DFT results

[r2SCAN with half a core hole] amorphous Ga-Zn mixed oxide with a molar Ga-to-Zn ratio of 2:1, O atom (neighbours Ga at 1.85 Å (which has 4 O), Ga at 1.92 Å (4 O), Ga at 1.96 Å (5 O); 2.21 Å from the defect) at an O vacancy (charge +2; the missing O was bonded to 3 Ga; nearest metals Ga at 2.0 Å, Ga at 2.2 Å, Ga at 2.4 Å, Zn at 3.1 Å and Ga at 3.1 Å), spectral broadening 1 eV, measured ZnO peak used as the energy calibration standard (remark: not checked against measurements; a learned potential made the glass): O K-edge XAS peak cross-section (1st of 3 peaks) = 1.27 Mb, peak absorption cross section at the oxygen K edge (2nd peak out of 3) = 0.89 Mb, O K-edge XANES intensity at the top of peak 3 of 3 (as a cross section) = 0.53 Mb
[r2SCAN with a full core hole] a-InGaZnO4 model prepared by cooling at 270 K/ps, O atom (neighbours Ga at 1.85 Å (which has 4 O), In at 2.11 Å (5 O), In at 2.13 Å (5 O); 2.42 Å from the defect) at an O vacancy (charge +2; the missing O was bonded to 1 In, 1 Ga and 2 Zn; nearest metals Ga at 2.2 Å, In at 2.4 Å, Zn at 2.7 Å, Zn at 2.9 Å and Ga at 3.3 Å), spectral broadening 1 eV, measured ZnO peak used as the energy calibration standard (remark: not checked against measurements; a learned potential made the glass): O K-edge XAS peak cross-section (1st of 4 peaks) = 0.99 Mb, peak absorption cross section at the oxygen K edge (2nd peak out of 4) = 0.82 Mb, O K-edge XANES intensity at the top of peak 3 of 4 (as a cross section) = 0.85 Mb, photoabsorption cross-section σ at O K-edge peak 4 of 4 = 0.37 Mb